With transition-state theory on ωB97M-V//r2SCAN+rVV10, we obtain for the reaction Ru(tmm)(CO)3 → Ru(tmm)(CO)2* + CO (Ru(tmm)(CO)3 = tricarbonyl(trimethylenemethane)ruthenium) at a full inhibitor layer of benzotriazole (bound by benzotriazole + OH* → C6H4N3* + H2O; 2.1 per nm²), less one molecule per cell, on a-SiO2 slab with 4.1 surface OH per nm² (1.45 nm² cell, gas at 10 Pa) (remark: not checked against measurements; a lower path may exist; from a constrained structure, not a true saddle; one patch of a glass that a learned potential made; the reference layer relaxed to a lower form; the slab has a lower form; with estimated vibrations) a log10 of the net turnover frequency in s⁻¹ at 150 °C, neglecting competing reactions of -17.0, a log10 of the net turnover frequency in s⁻¹ at 250 °C, neglecting competing reactions of -14.1 and a log10 of the net turnover frequency in s⁻¹ at 350 °C, neglecting competing reactions of -12.1.
Calculations on the reaction O-H* + Hf(NMe2)4 → O-Hf(NMe2)3* + HNMe2 (Hf(NMe2)4 = tetrakis(dimethylamido)hafnium) at a full inhibitor layer of bis(dimethylamino)dimethylsilane (bound by SiMe2(NMe2)2 + H* → SiC4H12N* + C2H7N; 1.7 per nm²), less one molecule per cell, on a-HfO2 slab with 6.7 surface OH per nm² (1.19 nm² cell, gas at 10 Pa) with transition-state theory on HSE06-D3(BJ)//r2SCAN+rVV10 (remark: not checked against measurements; one patch of a glass that a learned potential made; other bonds change too; with estimated vibrations) yield a log10 of the net turnover frequency in s⁻¹ at 150 °C, neglecting competing reactions of 4.1, a log10 of the net turnover frequency in s⁻¹ at 250 °C, neglecting competing reactions of 4.1 and a log10 of the net turnover frequency in s⁻¹ at 350 °C, neglecting competing reactions of 4.0.
Calculations on the reaction MoO2Cl2 → MoO2Cl* + Cl* at a full inhibitor layer of acetic acid (bound by AcOH → C2H3O2* + ½ H2; 6.7 per nm²) on clean Cu(111) (1.48 nm² cell, gas at 10 Pa) with transition-state theory on optB88-vdW//r2SCAN+rVV10 (remark: not checked against measurements; from a constrained structure, not a true saddle; the inhibitors move aside, over an unknown barrier; the product can fall back, so it assumes a further step that takes 1 s; the top may be a constrained point on the way into the layer; with estimated vibrations) yield a log10 of the net turnover frequency in s⁻¹ at 250 °C, neglecting competing reactions of -6.0, a log10 of the net turnover frequency in s⁻¹ at 400 °C, neglecting competing reactions of -7.5 and a log10 of the net turnover frequency in s⁻¹ at 550 °C, neglecting competing reactions of -8.5.
Calculations on the reaction [C5H4N]* + Mo(NtBu)2(NMe2)2 → NMe2* + [C5H4N]Mo(NtBu)2(NMe2)* (Mo(NtBu)2(NMe2)2 = bis(tert-butylimido)bis(dimethylamido)molybdenum) at a full inhibitor layer of pyridine (bound by pyridine → C5H4N* + ½ H2; 4.5 per nm²), less one molecule per cell, on TiN (100), bare (1.78 nm² cell, gas at 10 Pa) with transition-state theory on r2SCAN+rVV10 (remark: not checked against measurements; from a constrained structure, not a true saddle; the final products' energy is unknown; with estimated vibrations) yield a log10 of the net turnover frequency in s⁻¹ at 150 °C, neglecting competing reactions of -46.6, a log10 of the net turnover frequency in s⁻¹ at 250 °C, neglecting competing reactions of -39.1 and a log10 of the net turnover frequency in s⁻¹ at 350 °C, neglecting competing reactions of -34.0.
With transition-state theory on HSE06-D3(BJ)//r2SCAN+rVV10, we obtain for the reaction O-H* + AlMe2(OiPr) → O-AlMe2* + iPrOH (AlMe2(OiPr) = isopropoxodimethylaluminium) on a-Al2O3 slab with 7.2 surface OH per nm² (1.11 nm² cell, gas at 10 Pa) (remark: r2SCAN+rVV10 missed its lab check on sticking probabilities; an unconfirmed saddle; includes a surface proton's move; one patch of a glass that a learned potential made; the slab has a lower form; with estimated vibrations) a log10 of the net turnover frequency in s⁻¹ at 150 °C, neglecting competing reactions of 4.4, a log10 of the net turnover frequency in s⁻¹ at 250 °C, neglecting competing reactions of 4.3, a log10 of the net turnover frequency in s⁻¹ at 350 °C, neglecting competing reactions of 4.3 and a log10 of the net turnover frequency in s⁻¹ at 450 °C, neglecting competing reactions of 4.3.
Calculations on the reaction [C5H7O2]* + Ru(chd)(CO)3 → [C5H7O2]Ru(chd)(CO)2* + CO (Ru(chd)(CO)3 = tricarbonyl(1,3-cyclohexadiene)ruthenium) at a full inhibitor layer of acetylacetone (enol) (bound by Hacac + NH2* → C5H7O2* + NH3; 3.4 per nm²), less one molecule per cell, on a-Si3N4 surface bearing 4.3 NH2 groups and 4.3 NH groups per nm² (1.16 nm² cell, gas at 10 Pa) with transition-state theory on HSE06-D3(BJ)//r2SCAN+rVV10 (remark: not checked against measurements; a lower path may exist; from a constrained structure, not a true saddle; its edge-sharing tetrahedra may be unusually reactive; one patch of a glass that a learned potential made; the separated products may be too high; the slab has a lower form; with estimated vibrations) yield a log10 of the net turnover frequency in s⁻¹ at 150 °C, neglecting competing reactions of -16.3, a log10 of the net turnover frequency in s⁻¹ at 250 °C, neglecting competing reactions of -13.3 and a log10 of the net turnover frequency in s⁻¹ at 350 °C, neglecting competing reactions of -11.3.
Calculations on the reaction [C4H9O3P]H* + Hf(NMe2)4 → [C4H9O3P]Hf(NMe2)3* + HNMe2 (Hf(NMe2)4 = tetrakis(dimethylamido)hafnium) at a full inhibitor layer of butylphosphonic acid (bound by BuPO3H2 → PC4H10O3* + ½ H2; 5.9 per nm²), less one molecule per cell, on clean Mo(110) (1.54 nm² cell, gas at 10 Pa) with transition-state theory on r2SCAN+rVV10 (remark: not checked against measurements; a structure isn't fully relaxed; from a constrained structure, not a true saddle; the final products' energy is unknown; the reference layer relaxed to a lower form; with estimated vibrations) yield a log10 of the net turnover frequency in s⁻¹ at 150 °C, neglecting competing reactions of -47.2, a log10 of the net turnover frequency in s⁻¹ at 250 °C, neglecting competing reactions of -39.4 and a log10 of the net turnover frequency in s⁻¹ at 350 °C, neglecting competing reactions of -34.0.
With transition-state theory on r2SCAN+rVV10, we obtain for the reaction TiCl4 → TiCl3* + Cl* on Ru(0001) surface covered by disordered RuO2 with 3.8 OH/nm² (Ru native-oxide model) (1.57 nm² cell, gas at 10 Pa) (remark: this method missed its lab check on sticking probabilities; a lower path may exist; a structure isn't fully relaxed; its electronic state is in doubt; one patch of a glass that a learned potential made; the product can fall back, so it assumes a further step that takes 1 s; the reference surface relaxed to a lower form) a log10 of the net turnover frequency in s⁻¹ at 150 °C, neglecting competing reactions of -8.0, a log10 of the net turnover frequency in s⁻¹ at 250 °C, neglecting competing reactions of -6.4, a log10 of the net turnover frequency in s⁻¹ at 350 °C, neglecting competing reactions of -5.3 and a log10 of the net turnover frequency in s⁻¹ at 450 °C, neglecting competing reactions of -4.6.